Simulation summary

We ran DFT (r2SCAN) on an aluminum–beryllium defect pair (Al_Ga–Beᵢ) in gallium nitride (GaN) (charge +2, Cs symmetry, local vibrational mode: the 6th highest of 10 found about its light atoms, in a phonon gap) (remark: its lab check passed, but had no case like this; further local modes may be missing) and found that its isotope shift of the harmonic wavenumber (¹⁵N in place of ¹⁴N at an N 1.67 Å from the defect's Be) is -5.0 cm-1.
When a chlorine–nitrogen defect pair (Cl_Se–N_Se) in zinc selenide (ZnSe) (charge 0, Cs symmetry, local vibrational mode: the 3rd highest of 4, mainly a stretch of Zn-N) is calculated with DFT (r2SCAN), the isotope shift of the harmonic wavenumber (¹⁵N in place of ¹⁴N at the defect's N) is -15.8 cm-1.
When a molybdenum–nitrogen defect pair (Mo_In–N_O) in bixbyite In₂O₃ (Ia3̄) (charge +2, C1 symmetry, local vibrational mode: the 2nd highest of 4 found about its light atoms, mostly of atoms other than the defect's N) is calculated with DFT (r2SCAN) (remark: its lab check passed, but had no case like this), the isotope shift of the harmonic wavenumber (¹⁸O in place of ¹⁶O at an O 2.64 Å from the defect's N) is -12.1 cm-1.
When a magnesium–scandium defect pair (Mg_Si–Sc_Si) in 4H-SiC (P6₃mc) (4H polytype, charge -1, Cs symmetry, local vibrational mode: the highest of 3, mostly of atoms other than the defect's Mg, in a phonon gap) is calculated with DFT (r2SCAN) (remark: its lab check passed, but had no case like this; the ground state's spin is unsure), the isotope shift of the harmonic wavenumber (²⁶Mg in place of ²⁴Mg at the defect's Mg) is -1.1 cm-1.
We ran DFT (r2SCAN) on a vacancy–hydrogen defect pair (Vac_Cd–Hᵢ) in cadmium telluride (CdTe) (charge -1, C3v symmetry, local vibrational mode: the highest of 2, mainly a stretch of Te-H) and found that its isotope shift of the harmonic wavenumber (D in place of the defect's H) is -596.9 cm-1 and its harmonic H/D wavenumber ratio (D in place of the defect's H) is 1.408.
When a magnesium–hydrogen defect pair (Mg_B–Hᵢ) in c-BN (charge 0, nearly C3v symmetry, local vibrational mode: the only one, mainly a stretch of N-H) is calculated with DFT (r2SCAN), the isotope shift of the harmonic wavenumber (D in place of the defect's H) is -977.2 cm-1, the harmonic H/D wavenumber ratio (D in place of the defect's H) is 1.370 and the isotope shift of the harmonic wavenumber (¹⁵N in place of ¹⁴N at an N 0.99 Å from the defect's H) is -7.1 cm-1.
We ran DFT (r2SCAN) on a nitrogen–niobium defect pair (N_S–Nb_W) in tungstenite (WS₂) (P6₃/mmc) (2H polytype, at the measured lattice, charge 0, Cs symmetry, local vibrational mode: the highest of 5) and found that its isotope shift of the harmonic wavenumber (¹⁵N in place of ¹⁴N at the defect's N) is -19.7 cm-1.
We ran DFT (r2SCAN) on S on O's site next to Zn on Ga's site in β-Ga2O3 (C2/m) (charge +3, at a 6-fold site of Ga and a 4-fold site of O, C1 but nearly Cs symmetry, local vibrational mode: the highest of 2) (remark: its lab check passed, but had no case like this) and found that its isotope shift of the harmonic wavenumber (³⁴S in place of ³²S at the defect's S) is -6.6 cm-1.